We ran PBE+D3(BJ) on ordered In0.5Ga0.5S (space group P-3m1) (remark: doubtful) and found that its mean electronic relative permittivity is 6.821 and its long-wavelength refractive index (mean over directions) is 2.612.
We ran DFT-PBE on CsPbIF2 (space group P4/mmm) (remark: doubtful) and found that its mean electronic relative permittivity is 3.551 and its long-wavelength refractive index (mean over directions) is 1.884.
We ran DFT-PBEsol on ordered In0.5Al0.5N (space group P3m1) (at 5 GPa) (remark: doubtful) and found that its mean electronic relative permittivity is 6.220 and its long-wavelength refractive index (mean over directions) is 2.494.
We ran DFT-PBEsol on ordered In0.75Al0.25P (space group R3m) ((0001) biaxial strain, ε_∥ = +2%, ε_⊥ = 0) (remark: doubtful) and found that its mean electronic relative permittivity is 11.01 and its long-wavelength refractive index (mean over directions) is 3.318.